DFT results

| formula | symmetry | functional | formation enthalpy [eV/atom] | measured |
|---|---|---|---|---|
| PbGd2Se4 | P2/m | DFT-r2SCAN | -1.70 | - |
| InHf3N2 | P-6m2 | DFT-r2SCAN | -1.35 | - |
| monoclinic Pt$_8$Si$_2$B | C2/m, monoclinic | DFT-r2SCAN | -0.47 | - |
| orthorhombic YAsTe | Pnma, orthorhombic | r2SCANh | -1.40 | - |
| monoclinic LaLu$_3$S$_6$ | P2$_1$/m, monoclinic | DFT-r2SCAN | -2.39 | - |
| hexagonal Pd$_2$SbTe | P$\bar{6}$m2, hexagonal | r2SCAN+rVV10 | -0.40 | - |
| rhombohedral Zn$_2$Sc$_2$O$_5$ | R3m, rhombohedral | DFT-HSE06 | -2.66 | - |
| tetragonal ZnAl$_2$Si | P4/mmm, tetragonal | r2SCAN+rVV10 | 0.19 | - |
| tetragonal TiGeO$_4$ | P$\bar{4}$2$_1$m, tetragonal | DFT-r2SCAN | -2.52 | - |
| Mg6Rh5Cu | Immm | DFT-r2SCAN | -0.44 | - |
| AlB2 | P6/mmm | DFT-PBEsol | -0.07 | formation enthalpy = -67 kJ/mol, or -0.231 eV/atom (hexagonal) |
| monoclinic Lu$_2$ZrO$_5$ | C2/m, monoclinic | DFT-r2SCAN | -3.74 | - |
| β-YDS | C2/m, monoclinic | DFT-r2SCAN | -3.50 | - |
| ZnAlSbTe | Pmn21 | DFT-r2SCAN | -0.41 | - |
| orthorhombic ZnAlAsSe | Pmn2$_1$, orthorhombic | DFT-HSE06 | -0.74 | - |
| Ca3Co4Ge4 | I-43m | DFT-r2SCAN | -0.44 | - |